Calculated properties

Compound, Method, Result
"magnesium zeolitic imidazolate framework with bromine in the 2-position and nitrogen in the 4,5-positions", PBE-D4, relative static permittivity εr(0) 2.43; density (calc.) 1.16 g/cm3; largest cavity diameter (LCD) 10.7 Å
SiO2 of TON topology incorporating 4 CF2 bridging units, "PBE perturbation theory for the electronic part and Born charges, with r2SCAN-D4 force constants", relative static permittivity εr(0) 3.66
CHA-type SiGeO4 with 0 CH2 bridges, "PBE perturbation theory for the electronic part and Born charges, with r2SCAN-D4 force constants", relative static permittivity εr(0) 3.30
CAN-SiO2 with 12 bridging CH2 groups, "PBE perturbation theory for the electronic part and Born charges, with r2SCAN-D4 force constants", relative static permittivity εr(0) 3.63